Calculated properties

formula, space group, system, theory, remark, result, experiment
YWN3, C2/m, -, HSE06, -, computed lowest direct band-gap energy E_dir 1.474 eV, -
GaBr2, Cm, -, mTASK, -, computed lowest direct band-gap energy E_dir 4.357 eV, -
Rb2NaBi, P63/mmc, at the lattice parameters of K2NaBi, LDA, -, computed lowest direct band-gap energy E_dir 0.198 eV, -
C12H4Br4O2, P21/c, pressurized to 6 GPa, r2SCAN+D3(BJ), -, computed lowest direct band-gap energy E_dir 0.927 eV, -
InCuTiCl6, P312, ε_biax = +1.5% in the (0001) plane, r2SCAN0, -, computed lowest direct band-gap energy E_dir 2.459 eV, -
TiGeO4, I-4, at the lattice parameters of SiGeO4, GW (G0W0@HSE06), -, computed lowest direct band-gap energy E_dir 7.987 eV; median photon energy hν for optical transitions 11.71 eV, -
Ag3GeF7, R3m, uniaxially strained by -1.5% along [11-20], evGW@r2SCAN, -, computed lowest direct band-gap energy E_dir 4.402 eV, -
CsRbMg2Bi2, P4mm, -, GW (G0W0@HSE06), -, computed lowest direct band-gap energy E_dir 1.432 eV, -
Ga2AlB2P5, R3m, -, HSE06, -, computed lowest direct band-gap energy E_dir 1.653 eV, -
In5Ga3Se7S, P3m1, pressurized to 1.5 GPa, rev-vdW-DF2, -, computed lowest direct band-gap energy E_dir 0.342 eV, -
krypton, R-3m, -, HSE06+D3, -, computed lowest direct band-gap energy E_dir 8.647 eV; ΔE vs. HCP -0.40 meV per atom, "Kr (solid, Fm-3m): band gap 11.6 eV (single crystal)"
PbHfSiO5, C2/c, ε_biax = -1.5% in the (100) plane, r2SCAN, -, computed lowest direct band-gap energy E_dir 4.071 eV, -
CuAgGa4As2Te4, C222, pressurized to 4 GPa, HSE06, -, computed lowest direct band-gap energy E_dir 1.015 eV, -
K2AuCuSe2, C2/m, ε_biax = -1.5% in the (010) plane, HSE06, -, computed lowest direct band-gap energy E_dir 2.384 eV; elastic strain energy 2.835 meV per atom; direction-averaged in-plane stress σ_ip (positive for tension) -0.858 GPa, -
NaAgTa2N4, P1, at 2 GPa, PBEsol, -, computed lowest direct band-gap energy E_dir 1.703 eV, -
Ag2CdGeTe4, I-42m, uniaxially strained by -1.5% along [100], r2SCAN, doubtful: the gap is so narrow that the bands may be crossed or inverted, computed lowest direct band-gap energy E_dir 0.033 eV, -